We ran r2SCAN+rVV10 on tricarbonyl(trimethylenemethane)ruthenium adsorbed on a full inhibitor layer of aniline (bound by aniline → C6H6N* + H*; 2.7 per nm²), less one molecule per cell, on bare noncrystalline Al₂O₃ (1.11 nm² cell) (remark: one patch of a glass that a learned potential made) and found that its shortest adsorbate–surface O–Al distance (O of the adsorbate, Al of the surface) is 2.42 Å, its height of the precursor's Ru relative to the undisturbed layer's topmost non-H atom is -1.2 Å and its Q_Bader(adsorbate) is -0.04 e.